Relaxed structures from a DFT study of SiH3N(CH3)2 adsorbed on Si-terminated CoSi2(111) precovered with 4.0 (Cp) per nm²

They can include metastable forms and reference structures, such as a clean host or a free molecule. Learned potentials proposed many of the starting structures, and made any amorphous part.

A slab (C32Co48H39NSi97), relaxed in rev-vdW-DF2 with the first 72 atoms held:
217
Lattice="13.1029 0 0 -6.5515 11.3475 0 0 0 30" pbc="T T F"
Si 4.368 0 6
Si 10.919 0 6
Si 1.092 1.891 6
Si 7.643 1.891 6
Si -2.184 3.783 6
Si 4.368 3.783 6
Si 1.092 5.674 6
Si 7.643 5.674 6
Si -2.184 7.565 6
Si 4.368 7.565 6
Si -5.46 9.456 6
Si 1.092 9.456 6
Co 2.184 0 6.772
Co 8.735 0 6.772
Co -1.092 1.891 6.772
Co 5.46 1.891 6.772
Co 2.184 3.783 6.772
Co 8.735 3.783 6.772
Co -1.092 5.674 6.772
Co 5.459 5.674 6.772
Co -4.368 7.565 6.772
Co 2.184 7.565 6.772
Co -1.092 9.456 6.772
Co 5.459 9.456 6.772
Si 0 0 7.544
Si 6.551 0 7.544
Si 3.276 1.891 7.544
Si 9.827 1.891 7.544
Si 0 3.783 7.544
Si 6.551 3.783 7.544
Si -3.276 5.674 7.544
Si 3.276 5.674 7.544
Si 0 7.565 7.544
Si 6.551 7.565 7.544
Si -3.276 9.456 7.544
Si 3.276 9.456 7.544
Si 2.184 0 9.088
Si 8.735 0 9.088
Si -1.092 1.891 9.088
Si 5.46 1.891 9.088
Si 2.184 3.783 9.088
Si 8.735 3.783 9.088
Si -1.092 5.674 9.088
Si 5.459 5.674 9.088
Si -4.368 7.565 9.088
Si 2.184 7.565 9.088
Si -1.092 9.456 9.088
Si 5.459 9.456 9.088
Co 0 0 9.861
Co 6.551 0 9.861
Co 3.276 1.891 9.861
Co 9.827 1.891 9.861
Co 0 3.783 9.861
Co 6.551 3.783 9.861
Co -3.276 5.674 9.861
Co 3.276 5.674 9.861
Co 0 7.565 9.861
Co 6.551 7.565 9.861
Co -3.276 9.456 9.861
Co 3.276 9.456 9.861
Si 4.368 0 10.633
Si 10.919 0 10.633
Si 1.092 1.891 10.633
Si 7.643 1.891 10.633
Si -2.184 3.783 10.633
Si 4.368 3.783 10.633
Si 1.092 5.674 10.633
Si 7.643 5.674 10.633
Si -2.184 7.565 10.633
Si 4.368 7.565 10.633
Si -5.46 9.456 10.633
Si 1.092 9.456 10.633
Si 6.552 0.007 12.178
Si 3.271 1.872 12.181
Si 9.848 1.897 12.169
Si 0.001 3.768 12.168
Si 6.549 3.81 12.168
Si -3.258 5.682 12.18
Si 3.28 5.676 12.18
Si 6.555 7.548 12.172
Si -0.006 7.585 12.168
Si -3.257 9.447 12.184
Si 3.273 9.467 12.179
Si 6.549 11.345 12.175
Co 7.654 1.922 12.895
Co -2.162 3.769 12.944
Co 4.37 3.78 12.941
Co 1.074 5.684 12.896
Co 4.368 7.565 12.945
Co -5.456 9.453 12.916
Co 10.931 0.021 12.994
Co 1.072 1.884 12.989
Co 7.656 5.674 12.978
Co -2.156 7.582 13.002
Co 1.063 9.466 12.987
Co -2.165 11.325 12.98
Si 8.729 0.022 13.626
Si 2.184 3.789 13.63
Si 5.462 1.899 13.657
Si 8.743 3.797 13.701
Si -1.087 5.681 13.71
Si 5.464 5.671 13.721
Si -4.359 7.563 13.661
Si 2.183 7.576 13.66
Si 5.467 9.445 13.661
Si -4.366 11.328 13.665
Si -1.079 1.878 13.805
Si -1.087 9.459 13.83
Si 7.617 1.91 15.153
Si -2.176 3.785 15.182
Si 1.112 5.694 15.155
Si 7.63 9.436 15.237
Si 1.113 1.805 15.327
Si 4.383 3.765 15.283
Si 7.603 5.621 15.328
Si -2.087 7.547 15.338
Si 4.378 7.538 15.292
Si 1.085 9.431 15.333
Si -2.17 11.339 15.313
Si 4.461 11.29 15.332
Co 8.763 0.011 15.876
Co 5.472 1.892 15.941
Co 2.175 3.767 15.892
Co -4.326 7.537 15.923
Co 2.183 7.546 15.934
Co 5.488 9.387 15.924
Co -4.346 11.299 15.932
Co 8.767 3.724 16.032
Co -1.04 5.615 16.053
Co 5.399 5.649 16.075
Co -1.072 1.868 16.266
Co -1.064 9.48 16.306
Si 9.791 1.849 16.448
Si 0.072 3.793 16.468
Si 6.646 0.111 16.579
Si 3.197 5.658 16.576
Si -3.328 9.418 16.594
Si 6.581 3.738 16.747
Si -3.291 5.7 16.692
Si 6.626 7.547 16.741
Si 3.294 1.919 16.798
Si 0.087 7.479 16.804
Si 3.289 9.469 16.768
Si -6.485 11.229 16.89
C 9.779 3.23 18.009
C -1.156 4.499 18.01
C 10.972 2.228 18.064
C -0.862 2.967 18.064
C 10.409 4.637 18.195
C 5.345 5.641 18.157
C -0.6 9.373 18.3
C -2.07 9.445 18.371
H 1.767 9.279 18.462
C 6.157 4.403 18.557
C 6.183 6.858 18.556
H 7.859 8.99 18.619
H 10.871 1.372 18.739
H 9.008 2.979 18.746
H 4.357 5.631 18.66
C -0.207 7.975 18.723
C 2.81 9.532 18.701
H -0.018 10.205 18.72
H -2.523 10.395 18.67
H 2.27 1.171 18.817
C 3.093 1.914 18.77
H -0.083 2.624 18.754
H -0.563 5.033 18.762
H 5.501 10.266 18.822
C 6.479 10.777 18.865
H 5.578 3.598 19.028
H 5.632 7.676 19.041
H 8.974 0.378 19.136
H 1.857 3.813 19.054
C -2.499 8.213 19.056
H 10.169 5.031 19.198
C -5.499 9.87 19.206
C -1.437 7.4 19.275
H 0.716 7.84 19.298
H -3.53 7.989 19.315
H 4.836 0.577 19.439
C 2.665 3.183 19.422
C 7.266 4.942 19.369
C 7.289 6.295 19.358
H 3.481 7.464 19.361
C 2.87 10.793 19.477
C 4.234 1.464 19.616
C 3.421 8.525 19.598
H -1.478 6.442 19.788
C -0.023 0.45 19.944
H 7.968 4.316 19.924
H 8.008 6.909 19.902
H 12.332 1.219 20.106
C -4.85 10.339 20.311
C 3.444 3.419 20.514
C 4.417 2.348 20.636
H 1.403 5.802 20.651
C 3.833 9.142 20.744
C 3.479 10.548 20.674
C 1.021 0.182 20.778
H -3.966 9.904 20.777
H -1.631 3.302 21.014
H 0.152 3.389 21.088
H 3.369 4.275 21.186
H 5.181 2.28 21.411
H 3.669 11.277 21.462
C -0.774 3.667 21.613
H 4.343 8.668 21.583
H 1.307 0.761 21.657
N -0.856 5.11 21.78
H -2.961 5.197 21.877
Si 0.611 6.029 21.899
H 0.224 7.462 22.027
C -2.076 5.543 22.445
H -2.117 6.64 22.495
H -0.791 3.124 22.581
H 1.488 5.651 23.059
H -2.169 5.142 23.474

A slab (C32Co48H39NSi97), relaxed in rev-vdW-DF2 with the first 72 atoms held:
217
Lattice="13.1029 0 0 -6.5515 11.3475 0 0 0 30" pbc="T T F"
Si 4.368 0 6
Si 10.919 0 6
Si 1.092 1.891 6
Si 7.643 1.891 6
Si -2.184 3.783 6
Si 4.368 3.783 6
Si 1.092 5.674 6
Si 7.643 5.674 6
Si -2.184 7.565 6
Si 4.368 7.565 6
Si -5.46 9.456 6
Si 1.092 9.456 6
Co 2.184 0 6.772
Co 8.735 0 6.772
Co -1.092 1.891 6.772
Co 5.46 1.891 6.772
Co 2.184 3.783 6.772
Co 8.735 3.783 6.772
Co -1.092 5.674 6.772
Co 5.459 5.674 6.772
Co -4.368 7.565 6.772
Co 2.184 7.565 6.772
Co -1.092 9.456 6.772
Co 5.459 9.456 6.772
Si 0 0 7.544
Si 6.551 0 7.544
Si 3.276 1.891 7.544
Si 9.827 1.891 7.544
Si 0 3.783 7.544
Si 6.551 3.783 7.544
Si -3.276 5.674 7.544
Si 3.276 5.674 7.544
Si 0 7.565 7.544
Si 6.551 7.565 7.544
Si -3.276 9.456 7.544
Si 3.276 9.456 7.544
Si 2.184 0 9.088
Si 8.735 0 9.088
Si -1.092 1.891 9.088
Si 5.46 1.891 9.088
Si 2.184 3.783 9.088
Si 8.735 3.783 9.088
Si -1.092 5.674 9.088
Si 5.459 5.674 9.088
Si -4.368 7.565 9.088
Si 2.184 7.565 9.088
Si -1.092 9.456 9.088
Si 5.459 9.456 9.088
Co 0 0 9.861
Co 6.551 0 9.861
Co 3.276 1.891 9.861
Co 9.827 1.891 9.861
Co 0 3.783 9.861
Co 6.551 3.783 9.861
Co -3.276 5.674 9.861
Co 3.276 5.674 9.861
Co 0 7.565 9.861
Co 6.551 7.565 9.861
Co -3.276 9.456 9.861
Co 3.276 9.456 9.861
Si 4.368 0 10.633
Si 10.919 0 10.633
Si 1.092 1.891 10.633
Si 7.643 1.891 10.633
Si -2.184 3.783 10.633
Si 4.368 3.783 10.633
Si 1.092 5.674 10.633
Si 7.643 5.674 10.633
Si -2.184 7.565 10.633
Si 4.368 7.565 10.633
Si -5.46 9.456 10.633
Si 1.092 9.456 10.633
Si 6.552 0.007 12.178
Si 3.272 1.871 12.181
Si 9.848 1.897 12.169
Si 0.001 3.768 12.168
Si 6.549 3.81 12.168
Si -3.258 5.682 12.18
Si 3.28 5.676 12.18
Si 6.555 7.548 12.172
Si -0.006 7.585 12.168
Si -3.257 9.447 12.184
Si 3.273 9.466 12.179
Si 6.549 11.345 12.175
Co 7.654 1.922 12.895
Co -2.162 3.769 12.944
Co 4.37 3.78 12.941
Co 1.074 5.684 12.896
Co 4.368 7.565 12.945
Co -5.456 9.453 12.916
Co 10.932 0.021 12.994
Co 1.072 1.883 12.989
Co 7.657 5.674 12.978
Co -2.156 7.582 13.003
Co 1.064 9.466 12.986
Co -2.164 11.325 12.98
Si 8.73 0.022 13.626
Si 2.184 3.789 13.629
Si 5.462 1.899 13.658
Si 8.744 3.797 13.701
Si -1.086 5.681 13.71
Si 5.464 5.671 13.721
Si -4.359 7.563 13.661
Si 2.184 7.576 13.66
Si 5.468 9.445 13.661
Si -4.366 11.328 13.665
Si -1.079 1.878 13.805
Si -1.086 9.459 13.83
Si 7.617 1.909 15.154
Si -2.176 3.785 15.182
Si 1.112 5.694 15.154
Si 7.631 9.436 15.238
Si 1.113 1.805 15.326
Si 4.383 3.764 15.283
Si 7.604 5.621 15.328
Si -2.087 7.547 15.338
Si 4.378 7.538 15.292
Si 1.085 9.431 15.333
Si -2.17 11.338 15.313
Si 4.462 11.29 15.331
Co 8.763 0.011 15.876
Co 5.471 1.892 15.943
Co 2.175 3.768 15.891
Co -4.325 7.537 15.924
Co 2.183 7.546 15.933
Co 5.489 9.387 15.924
Co -4.346 11.299 15.933
Co 8.768 3.723 16.031
Co -1.039 5.615 16.053
Co 5.4 5.649 16.075
Co -1.071 1.868 16.266
Co -1.063 9.48 16.306
Si 9.791 1.849 16.448
Si 0.072 3.792 16.467
Si 6.647 0.111 16.58
Si 3.197 5.658 16.575
Si -3.327 9.419 16.595
Si 6.581 3.738 16.748
Si -3.291 5.699 16.692
Si 6.627 7.547 16.741
Si 3.293 1.919 16.8
Si 0.087 7.479 16.803
Si 3.29 9.468 16.767
Si -6.484 11.229 16.89
C 9.78 3.229 18.009
C -1.155 4.497 18.01
C 10.972 2.227 18.064
C -0.862 2.966 18.063
C 10.409 4.636 18.194
C 5.347 5.639 18.157
C -0.596 9.373 18.3
C -2.067 9.448 18.372
H 1.768 9.278 18.461
C 6.158 4.402 18.558
C 6.184 6.856 18.555
H 7.859 8.99 18.618
H 10.872 1.37 18.738
H 9.009 2.978 18.746
H 4.359 5.63 18.659
C -0.206 7.973 18.723
C 2.811 9.53 18.701
H -0.013 10.204 18.719
H -2.517 10.399 18.669
H 2.261 1.181 18.819
C 3.085 1.923 18.773
H -0.083 2.623 18.753
H -0.563 5.032 18.761
H 5.5 10.265 18.822
C 6.478 10.776 18.865
H 5.581 3.597 19.03
H 1.846 3.823 19.048
H 5.632 7.675 19.041
H 8.978 0.375 19.139
C -2.498 8.216 19.057
H 10.169 5.029 19.198
C -5.499 9.87 19.206
C -1.438 7.401 19.275
H 0.717 7.837 19.299
H -3.529 7.995 19.315
C 2.654 3.195 19.419
C 7.268 4.941 19.37
C 7.291 6.294 19.358
H 3.477 7.459 19.358
H 4.824 0.587 19.452
C 2.873 10.789 19.479
C 4.223 1.476 19.623
C 3.42 8.52 19.596
H -1.481 6.442 19.787
C -0.024 0.449 19.944
H 7.97 4.316 19.925
H 8.01 6.908 19.901
H 12.331 1.218 20.106
C -4.851 10.339 20.311
C 3.43 3.435 20.512
C 4.404 2.364 20.641
H 1.379 5.799 20.691
C 3.833 9.134 20.744
C 3.481 10.541 20.676
C 1.02 0.181 20.779
H -3.966 9.904 20.777
H -1.653 3.291 21.001
H 0.128 3.383 21.103
H 3.353 4.293 21.181
H 5.165 2.299 21.418
H 3.672 11.268 21.466
C -0.808 3.658 21.614
H 4.34 8.657 21.583
H 1.305 0.76 21.658
N -0.897 5.101 21.78
H 10.099 5.179 21.844
Si 0.566 6.022 21.925
H 0.174 7.454 22.049
C -2.129 5.528 22.426
H -2.175 6.625 22.477
H -0.839 3.115 22.581
H 1.424 5.644 23.099
H -2.237 5.126 23.453

A slab (C32Co48H39NSi97), relaxed in rev-vdW-DF2 with the first 72 atoms held:
217
Lattice="13.1029 0 0 -6.5515 11.3475 0 0 0 30" pbc="T T F"
Si 4.368 0 6
Si 10.919 0 6
Si 1.092 1.891 6
Si 7.643 1.891 6
Si -2.184 3.783 6
Si 4.368 3.783 6
Si 1.092 5.674 6
Si 7.643 5.674 6
Si -2.184 7.565 6
Si 4.368 7.565 6
Si -5.46 9.456 6
Si 1.092 9.456 6
Co 2.184 0 6.772
Co 8.735 0 6.772
Co -1.092 1.891 6.772
Co 5.46 1.891 6.772
Co 2.184 3.783 6.772
Co 8.735 3.783 6.772
Co -1.092 5.674 6.772
Co 5.459 5.674 6.772
Co -4.368 7.565 6.772
Co 2.184 7.565 6.772
Co -1.092 9.456 6.772
Co 5.459 9.456 6.772
Si 0 0 7.544
Si 6.551 0 7.544
Si 3.276 1.891 7.544
Si 9.827 1.891 7.544
Si 0 3.783 7.544
Si 6.551 3.783 7.544
Si -3.276 5.674 7.544
Si 3.276 5.674 7.544
Si 0 7.565 7.544
Si 6.551 7.565 7.544
Si -3.276 9.456 7.544
Si 3.276 9.456 7.544
Si 2.184 0 9.088
Si 8.735 0 9.088
Si -1.092 1.891 9.088
Si 5.46 1.891 9.088
Si 2.184 3.783 9.088
Si 8.735 3.783 9.088
Si -1.092 5.674 9.088
Si 5.459 5.674 9.088
Si -4.368 7.565 9.088
Si 2.184 7.565 9.088
Si -1.092 9.456 9.088
Si 5.459 9.456 9.088
Co 0 0 9.861
Co 6.551 0 9.861
Co 3.276 1.891 9.861
Co 9.827 1.891 9.861
Co 0 3.783 9.861
Co 6.551 3.783 9.861
Co -3.276 5.674 9.861
Co 3.276 5.674 9.861
Co 0 7.565 9.861
Co 6.551 7.565 9.861
Co -3.276 9.456 9.861
Co 3.276 9.456 9.861
Si 4.368 0 10.633
Si 10.919 0 10.633
Si 1.092 1.891 10.633
Si 7.643 1.891 10.633
Si -2.184 3.783 10.633
Si 4.368 3.783 10.633
Si 1.092 5.674 10.633
Si 7.643 5.674 10.633
Si -2.184 7.565 10.633
Si 4.368 7.565 10.633
Si -5.46 9.456 10.633
Si 1.092 9.456 10.633
Si 13.069 0.01 12.174
Si 3.277 1.872 12.167
Si 9.835 1.903 12.169
Si 0.012 3.779 12.165
Si 6.578 3.755 12.181
Si -3.261 5.694 12.177
Si 3.284 5.659 12.164
Si 0.018 7.591 12.18
Si 6.554 7.561 12.167
Si -3.279 9.46 12.171
Si 3.252 9.46 12.174
Si -0.002 11.344 12.162
Co -2.172 3.793 12.933
Co 4.381 3.761 12.947
Co 1.094 5.682 12.944
Co 4.363 7.56 12.928
Co -5.464 9.467 12.931
Co -2.171 11.332 12.941
Co 10.877 0.004 12.976
Co 7.674 1.849 12.978
Co 1.095 1.877 12.956
Co 7.648 5.67 12.963
Co -2.163 7.599 12.976
Co 1.081 9.496 13.024
Si 2.19 3.774 13.615
Si 5.466 5.663 13.645
Si -4.37 7.573 13.648
Si 5.448 9.456 13.646
Si 2.168 0 13.713
Si -1.087 1.904 13.692
Si 5.475 1.889 13.699
Si 8.75 3.799 13.689
Si -1.081 5.687 13.668
Si 2.188 7.565 13.683
Si -1.091 9.458 13.794
Si 2.189 11.344 13.8
Si 4.326 0.007 15.176
Si 4.413 7.522 15.236
Si 7.561 9.416 15.241
Si 10.92 0.056 15.278
Si 1.055 1.869 15.298
Si 7.679 1.919 15.263
Si 4.48 3.733 15.29
Si -2.164 3.86 15.259
Si 1.148 5.717 15.277
Si -2.16 7.542 15.297
Si 1.081 9.445 15.311
Si 7.675 5.674 15.374
Co 2.247 3.769 15.854
Co -1.046 5.688 15.938
Co 5.486 5.66 15.9
Co -4.368 7.585 15.907
Co 5.421 9.477 15.916
Co 5.508 1.819 16.027
Co 11.964 1.963 16.02
Co 8.754 3.782 15.967
Co 2.217 7.622 15.986
Co -4.398 11.294 16.038
Co -1.114 9.508 16.247
Si 6.608 0.041 16.54
Co 8.785 0.018 16.519
Si -3.357 9.421 16.495
Si 3.248 1.924 16.614
Si 9.834 2.01 16.621
Si 3.301 5.639 16.629
Si 3.364 9.365 16.624
Si 0.131 3.849 16.721
Si 6.514 11.34 16.709
Si 6.586 3.743 16.816
Si -3.23 5.695 16.817
Si 0.001 7.527 16.772
Si 6.494 7.589 16.831
H 2.747 10.536 17.743
C 5.261 0.807 17.977
C -3.374 10.782 18.039
C -1.127 2.114 18.082
C 2.393 7.825 18.069
C -2.145 9.846 18.093
C -0.925 10.637 18.08
C 3.729 0.872 18.156
C 3.03 6.473 18.397
C 12.599 0.78 18.47
C -0.161 3.219 18.526
H 3.893 3.892 18.485
H 6.211 5.236 18.524
C 0.919 7.722 18.508
H 11.007 2.252 18.588
H 7.395 9.786 18.624
H 5.786 1.42 18.713
C 6.151 4.146 18.718
H 8.506 5.516 18.698
H 2.91 8.604 18.669
Si 8.588 0.716 18.788
C 9.583 5.737 18.79
H 4.033 6.566 18.832
H -2.171 8.985 18.767
H -0.134 10.342 18.783
H -4.098 10.521 18.812
H 11.891 0.062 18.91
H 7.678 1.882 18.911
H 7.59 7.125 18.931
C 6.639 7.672 18.86
H 0.535 8.621 19.013
H 3.468 1.304 19.135
C 4.762 3.809 19.136
H -0.626 4.045 19.081
H -3.696 7.959 19.229
C 6.812 9.098 19.223
C 0.661 1.157 19.302
C 0.881 2.49 19.28
C 2.033 5.8 19.252
C 0.869 6.484 19.313
H 9.907 1.122 19.383
H 10.203 3.651 19.433
C -3.264 7.006 19.516
C 10.25 4.718 19.631
H 2.23 4.855 19.75
H 1.28 0.44 19.841
H 1.711 2.978 19.791
H -0.032 6.161 19.834
C 6.958 3.831 19.932
C 5.728 7.163 19.929
H 8.027 3.985 20.029
H 3.394 9.967 20.005
N 1.496 10.913 20.028
H 5.487 6.12 20.114
C 6.077 9.39 20.335
C 4.767 3.376 20.427
H 6.242 0.567 20.527
C -2.507 6.753 20.62
C -2.255 5.325 20.694
C 2.538 10.127 20.676
C 5.421 8.181 20.782
H 6 10.361 20.823
C 6.129 3.405 20.925
H 3.897 3.061 21.006
H 2.159 9.134 20.985
C 0.458 11.278 20.986
H -2.166 7.491 21.347
H -0.036 10.368 21.379
H -1.691 4.826 21.483
H 2.933 10.638 21.58
H 4.817 8.089 21.685
H 7.425 0.483 21.854
H 6.436 3.132 21.935

A slab (C32Co48H39NSi97), relaxed in rev-vdW-DF2 with the first 72 atoms held:
217
Lattice="13.1029 0 0 -6.5515 11.3475 0 0 0 30" pbc="T T F"
Si 4.368 0 6
Si 10.919 0 6
Si 1.092 1.891 6
Si 7.643 1.891 6
Si -2.184 3.783 6
Si 4.368 3.783 6
Si 1.092 5.674 6
Si 7.643 5.674 6
Si -2.184 7.565 6
Si 4.368 7.565 6
Si -5.46 9.456 6
Si 1.092 9.456 6
Co 2.184 0 6.772
Co 8.735 0 6.772
Co -1.092 1.891 6.772
Co 5.46 1.891 6.772
Co 2.184 3.783 6.772
Co 8.735 3.783 6.772
Co -1.092 5.674 6.772
Co 5.459 5.674 6.772
Co -4.368 7.565 6.772
Co 2.184 7.565 6.772
Co -1.092 9.456 6.772
Co 5.459 9.456 6.772
Si 0 0 7.544
Si 6.551 0 7.544
Si 3.276 1.891 7.544
Si 9.827 1.891 7.544
Si 0 3.783 7.544
Si 6.551 3.783 7.544
Si -3.276 5.674 7.544
Si 3.276 5.674 7.544
Si 0 7.565 7.544
Si 6.551 7.565 7.544
Si -3.276 9.456 7.544
Si 3.276 9.456 7.544
Si 2.184 0 9.088
Si 8.735 0 9.088
Si -1.092 1.891 9.088
Si 5.46 1.891 9.088
Si 2.184 3.783 9.088
Si 8.735 3.783 9.088
Si -1.092 5.674 9.088
Si 5.459 5.674 9.088
Si -4.368 7.565 9.088
Si 2.184 7.565 9.088
Si -1.092 9.456 9.088
Si 5.459 9.456 9.088
Co 0 0 9.861
Co 6.551 0 9.861
Co 3.276 1.891 9.861
Co 9.827 1.891 9.861
Co 0 3.783 9.861
Co 6.551 3.783 9.861
Co -3.276 5.674 9.861
Co 3.276 5.674 9.861
Co 0 7.565 9.861
Co 6.551 7.565 9.861
Co -3.276 9.456 9.861
Co 3.276 9.456 9.861
Si 4.368 0 10.633
Si 10.919 0 10.633
Si 1.092 1.891 10.633
Si 7.643 1.891 10.633
Si -2.184 3.783 10.633
Si 4.368 3.783 10.633
Si 1.092 5.674 10.633
Si 7.643 5.674 10.633
Si -2.184 7.565 10.633
Si 4.368 7.565 10.633
Si -5.46 9.456 10.633
Si 1.092 9.456 10.633
Si 3.267 9.499 12.122
Si 0.025 11.317 12.144
Si 3.331 1.923 12.159
Si 9.811 1.895 12.158
Si 6.559 3.741 12.195
Si 0.001 3.799 12.171
Si 3.301 5.606 12.152
Si -3.265 5.69 12.176
Si -0.055 7.574 12.17
Si 6.614 7.6 12.169
Si -3.284 9.404 12.169
Si 6.497 11.33 12.167
Co 1.099 1.883 12.922
Co 10.903 3.785 12.932
Co 4.418 7.591 12.857
Co -2.11 11.306 12.9
Co 10.874 0.002 12.967
Co 7.652 1.827 12.994
Co 1.099 5.694 13.009
Co 7.665 5.676 12.958
Co 4.39 3.781 13.12
Co -2.193 7.571 13.082
Co 1.071 9.464 13.053
Co 7.625 9.485 13.132
Si 2.259 7.58 13.309
Si 2.264 0.03 13.392
Si 11.997 1.906 13.64
Si 5.496 5.725 13.563
Si 5.445 1.84 13.749
Si 2.172 3.742 13.69
Si 8.725 3.791 13.678
Si -1.114 5.647 13.684
Si 8.719 7.539 13.736
Si 5.379 9.454 13.711
Si 2.177 11.311 13.74
Si -1.108 9.427 13.822
Si 7.539 1.881 15.237
Si 4.231 7.387 15.167
Si -2.346 11.215 15.169
Si 4.258 11.345 15.242
Si 0.899 1.816 15.266
Si 10.836 3.788 15.28
Si 0.997 5.353 15.324
Si 7.571 5.574 15.379
Co 1.954 7.31 15.411
Si 7.233 9.221 15.435
Si 1.056 9.375 15.354
Si 4.351 3.477 15.503
Si -2.271 7.568 15.476
Co -4.673 11.131 15.503
Co 5.33 5.503 15.769
Co 11.848 1.884 15.95
Co 2.159 3.526 15.965
Co 8.642 3.654 15.97
Co -1.15 5.644 15.96
Co 8.588 7.523 16
Co 5.01 9.357 16.023
Co 5.472 1.573 16.102
Co -1.141 9.482 16.277
Si 9.726 1.844 16.627
Si 3.128 5.583 16.573
Si -3.53 9.507 16.608
Si 6.372 11.232 16.571
Si 0.237 11.261 16.608
Si 3.064 1.488 16.651
Si -0.046 3.702 16.744
Si 0.019 7.478 16.739
Co 2.437 10.983 16.73
Si 6.463 3.626 16.823
Si 9.753 5.583 16.786
Si 6.226 7.384 16.813
Si 2.97 8.758 16.882
C 11.837 1.894 18.028
C 5.218 0.668 18.051
H 2.883 10.412 18.071
C -0.784 10.571 18.142
C 3.687 0.532 18.24
C -1.873 9.642 18.25
C -3.184 10.362 18.315
C 12.494 0.554 18.363
C 2.928 6.285 18.386
C 2.418 7.746 18.405
C -0.311 3.005 18.513
H 3.812 3.752 18.486
C 0.868 7.594 18.52
H 7.347 9.611 18.526
H 10.881 1.997 18.568
H 6.153 5.073 18.577
C 6.072 3.978 18.726
H 8.398 5.392 18.689
H 5.677 1.338 18.783
C 9.477 5.616 18.751
H 7.477 6.969 18.824
C 6.522 7.519 18.795
H -1.755 8.69 18.771
H 0.079 10.327 18.79
H 5.269 11.163 18.821
Si 8.682 0.467 18.945
H 7.683 1.572 18.897
H 3.913 6.203 18.858
C 4.676 3.661 19.142
H -0.78 3.782 19.13
C 1.857 5.555 19.119
H 0.418 8.424 19.085
C 6.752 8.944 19.142
C 0.585 0.924 19.156
H 3.372 1.034 19.166
C 0.774 2.259 19.194
C 0.72 6.271 19.192
H -3.736 7.854 19.154
H -3.828 10.069 19.154
H 2.789 8.204 19.336
H 10.087 3.526 19.395
H 1.996 4.556 19.52
C -3.349 6.889 19.466
H 1.248 0.195 19.619
H 9.91 1.015 19.612
C 10.143 4.593 19.592
H -0.22 5.935 19.627
H 1.617 2.733 19.697
C 6.879 3.615 19.926
C 5.674 7.027 19.924
H 7.951 3.75 20.019
H 5.4 5.993 20.113
N 1.526 10.738 20.22
C 6.111 9.245 20.306
H 3.427 9.813 20.349
C 4.678 3.214 20.427
H 6.235 0.387 20.556
C -2.594 6.632 20.57
C -2.361 5.2 20.654
C 5.456 8.049 20.796
H 6.101 10.212 20.808
C 6.043 3.202 20.919
H 3.804 2.906 21.004
C 2.551 10.03 20.976
C 0.435 11.147 21.097
H -2.231 7.369 21.286
H -1.804 4.701 21.448
H 2.166 9.071 21.368
H -0.063 10.255 21.523
H 4.915 7.97 21.739
H 2.907 10.633 21.839
H 7.347 0.416 21.945
H 6.346 2.912 21.925
